Simulation summary

With PET-OMat-S (machine-learned potential), we obtain for HgZn3S3Te in P3m1 an isotropic shear modulus μ (Hill approximation) of 22.69 GPa, a Hill-averaged Young's modulus of 59.67 GPa, an elastic stiffness coefficient c11 of 81.70 GPa, an elastic stiffness coefficient c12 of 39.16 GPa, an elastic stiffness coefficient c13 of 34.06 GPa and an elastic stiffness coefficient c33 of 108.9 GPa.
Calculations on Hf6GaSb2 in P-62m with MACE-MPA-0 (machine-learned potential) yield an isotropic shear modulus μ (Hill approximation) of 52.40 GPa, a Hill-averaged Young's modulus of 137.5 GPa, an elastic stiffness coefficient c11 of 190.2 GPa, an elastic stiffness coefficient c12 of 98.22 GPa, an elastic stiffness coefficient c13 of 96.96 GPa and an elastic stiffness coefficient c33 of 142.7 GPa.
With SevenNet-0 (machine-learned potential), we obtain for Nb5Mo4Fe in P4/mmm an isotropic shear modulus μ (Hill approximation) of 33.11 GPa, a Hill-averaged Young's modulus of 94.63 GPa, an elastic stiffness coefficient c11 of 278.9 GPa, an elastic stiffness coefficient c12 of 188.5 GPa, an elastic stiffness coefficient c13 of 197.3 GPa and an elastic stiffness coefficient c33 of 280.8 GPa.
With PET-OMat-S (machine-learned potential), we obtain for Sc3BiS6 in P2_1/m an isotropic shear modulus μ (Hill approximation) of 33.01 GPa, a Hill-averaged Young's modulus of 85.39 GPa, a ν (Hill average) of 0.293, a longitudinal sound velocity vl (polycrystalline) of 5.180 km s⁻¹, a transverse acoustic velocity vT in polycrystalline form of 2.801 km s⁻¹ and a Debye temperature from elastic constants of 336.5 K.
Calculations on Co6Pd2FeNi in Amm2 with EAM (force field) yield an isotropic shear modulus μ (Hill approximation) of 52.55 GPa, a Hill-averaged Young's modulus of 143.1 GPa, a highest zone-center phonon frequency of the computed cell of 292.1 1/cm, a ΔE_mix vs. Cmcm Co3PdNi and Cmcm Co3PdFe of -0.255 meV atom⁻¹, a ν (Hill average) of 0.362 and a longitudinal sound velocity vl (polycrystalline) of 5.069 km s⁻¹.
Calculations on Rb2TeO2F4 in C2/m with PBEsol yield an isotropic shear modulus μ (Hill approximation) of 9.95 GPa, a Hill-averaged Young's modulus of 26.04 GPa, a ν (Hill average) of 0.308, a longitudinal sound velocity vl (polycrystalline) of 2.857 km s⁻¹ and a transverse acoustic velocity vT in polycrystalline form of 1.504 km s⁻¹.
With MACE-MPA-0 (machine-learned potential), we obtain for MnFe3CoNi in P4mm an isotropic shear modulus μ (Hill approximation) of 70.87 GPa, a Hill-averaged Young's modulus of 182.6 GPa, an elastic stiffness coefficient c11 of 276.4 GPa, an elastic stiffness coefficient c12 of 34.60 GPa, an elastic stiffness coefficient c13 of 115.6 GPa and an elastic stiffness coefficient c33 of 210.1 GPa.
Calculations on Zr3In2Al in P4/mmm with PET-OMAD-S (machine-learned potential) yield an isotropic shear modulus μ (Hill approximation) of 51.86 GPa, a Hill-averaged Young's modulus of 132.9 GPa, an elastic stiffness coefficient c11 of 161.3 GPa, an elastic stiffness coefficient c12 of 64.90 GPa, an elastic stiffness coefficient c13 of 77.54 GPa and an elastic stiffness coefficient c33 of 150.1 GPa.